PBE gives AgSr$_2$CBr (space group P4/mmm) an enthalpy of formation of -0.41 eV per atom.

r2SCAN+rVV10 gives Sr$_2$CrSnO$_6$ (space group Fm$\bar{3}$m) (remark: doubtful: it includes the strain energy of another functional's geometry) an enthalpy of formation of -2.63 eV per atom.

PBE+D3(BJ) gives SnMgS2 (space group I4mm) an enthalpy of formation of -0.92 eV per atom.

SevenNet-l3i5 (machine-learned potential) predicts that Nb$_3$W$_3$PtAl (space group R3) has an enthalpy of formation of -0.22 eV per atom.